DFT results

free-standing single layer of 2H-MoS2 with one S atom removed by r2SCAN+rVV10 (remark: not checked against measurements) => formation energy when neutral (from α-S) 2.96 eV, formation energy when neutral (Mo-rich) 1.57 eV, formation energy when neutral (S-rich) 2.96 eV
interstitial Mn inside the layer in free-standing monolayer 2H-WSe2 by rev-vdW-DF2 (remark: the same atoms are lower as another defect; not checked against measurements) => formation energy when neutral (from α-Mn) 3.50 eV
Nb on W's site in free-standing monolayer WS2 (2H) under 4% biaxial tension by r2SCAN+rVV10 (remark: a lower bound, as the guest's own compounds aren't counted; not checked against measurements) => formation energy when neutral (W-rich, with Nb from bcc Nb) -1.34 eV, formation energy when neutral (S-rich, with Nb from bcc Nb) -3.73 eV